According to SCAN+rVV10, SnHf2S4Se2 in P-3m1 (+3.6% shear strain between [0001] and [1-100]) has an E(ε) − E(0) of 0.525 meV/atom and a shear stress σs of 0.200 GPa.

At the rev-vdW-DF2 level, Ag2HgGeTe4 in I-42m (+1.5% biaxial strain in the (100) plane) shows an E(ε) − E(0) of 1.388 meV/atom and a mean in-plane normal stress in the tension-positive convention of 0.462 GPa.

At the LDA level, ScNiAs in F-43m (-1.5% biaxial strain in the (001) plane) shows an E(ε) − E(0) of 6.133 meV/atom and a mean in-plane normal stress in the tension-positive convention of -4.199 GPa.

According to PET-MAD-S 1.6 (machine-learned potential), tungsten (W) in Im-3m (+2.25% uniaxial strain along [110]) has an E(ε) − E(0) of 7.473 meV/atom and a uniaxial tensile stress (negative in compression) of 6.779 GPa.